DFT results

DFT-PBEsol predicts that FeNiB2 (Imma) (+1.5% biaxial strain in the (001) plane) has a longest distance from B to its first shell of neighbours of 2.153 Å and a strain normal to the (001) plane of -1.067 %.

DFT-r2SCAN gives Ir₂B₃ (C2/m) (+0.75% uniaxial strain along [001]) a longest distance from B to its first shell of neighbours of 2.256 Å and a mean transverse strain of -0.278 %.

DFT-PBEsol predicts that ScBP2 (Amm2) (at 4 GPa) has a longest distance from B to its first shell of neighbours of 1.971 Å and a change in volume of -4.830 %.

DFT-PBE predicts that Mn₂AlB₂ MAB phase (-1.2% uniaxial strain along [100]) has a longest distance from B to its first shell of neighbours of 1.739 Å and a mean transverse strain of 0.437 %.

DFT-PBEsol gives ordered Mo₀.₅W₀.₅B₄ (C2/m) (+2.4% uniaxial strain along [001]) a longest distance from B to its first shell of neighbours of 1.951 Å and a mean transverse strain of -0.443 %.

PBE+D3(BJ) predicts that AlBNSb (Pmm2) (at 1.5 GPa) has a longest distance from B to its first shell of neighbours of 1.518 Å and a change in volume of -2.998 %.

DFT-PBE gives Re3B (Cmcm) (-1% uniaxial strain along [100]) a longest distance from B to its first shell of neighbours of 2.242 Å and a mean transverse strain of 0.316 %.

DFT-PBE gives CoB (Cmcm) (+2.4% uniaxial strain along [100]) a longest distance from B to its first shell of neighbours of 2.153 Å and a mean transverse strain of -0.733 %.

DFT-PBE gives NbAlB₄ (Pmmm) a longest distance from B to its first shell of neighbours of 1.804 Å.

rev-vdW-DF2 predicts that Al₃B₅N₈ (C2) (+3% biaxial strain in the (100) plane) has a longest distance from B to its first shell of neighbours of 1.617 Å and a strain normal to the (100) plane of -3.231 %.

rev-vdW-DF2 gives AlB₅N₆ (Amm2) (at 4 GPa) a longest distance from B to its first shell of neighbours of 1.540 Å and a change in volume of -8.036 %.

DFT-PBEsol predicts that FeB (Pnma) (+1.2% uniaxial strain along [010]) has a longest distance from B to its first shell of neighbours of 1.806 Å and a mean transverse strain of -0.490 %.

DFT-PBEsol predicts that Al5B2P7 (Imm2) has a longest distance from B to its first shell of neighbours of 2.114 Å.

DFT-PBEsol gives B₃Sb₂As (Imm2) a longest distance from B to its first shell of neighbours of 2.271 Å.

r²SCAN+D3(BJ) gives B₂NP (Cmm2) (at 2 GPa) a longest distance from B to its first shell of neighbours of 1.546 Å and a change in volume of -5.926 %.

DFT-PBEsol gives CrB₄ (Immm) (+1% biaxial strain in the (010) plane) a longest distance from B to its first shell of neighbours of 1.845 Å and a strain normal to the (010) plane of -0.311 %.

DFT-PBEsol gives ordered Mn₂In₀.₅Al₀.₅B₂ (Cmmm) a longest distance from B to its first shell of neighbours of 1.763 Å.

PBE+D3(BJ) gives AlB₅N₃P₃ (Cm) (-2.4% biaxial strain in the (001) plane) a longest distance from B to its first shell of neighbours of 1.877 Å and a strain normal to the (001) plane of 1.200 %.

DFT-PBE gives B₈N₇P (Cm) (+1.6% uniaxial strain along [100]) a longest distance from B to its first shell of neighbours of 1.852 Å and a mean transverse strain of -0.164 %.

DFT-PBEsol gives ordered Hf₀.₅Ti₀.₅B (Pmc2₁) a longest distance from B to its first shell of neighbours of 1.835 Å.

DFT-PBEsol predicts that o-Ni₄B₃ has a longest distance from B to its first shell of neighbours of 2.378 Å.

DFT (LDA) gives Fe₃CoB₂ (Fmm2) (-1.6% biaxial strain in the (010) plane) a longest distance from B to its first shell of neighbours of 2.108 Å and a strain normal to the (010) plane of 1.243 %.

DFT-PBEsol predicts that BC₂N (P222₁) (+1% uniaxial strain along [001]) has a longest distance from B to its first shell of neighbours of 1.585 Å and a mean transverse strain of -0.133 %.

PBE+D3(BJ) gives AlB₃N₄ (Imm2) (at 1.5 GPa) a longest distance from B to its first shell of neighbours of 1.566 Å and a change in volume of -4.376 %.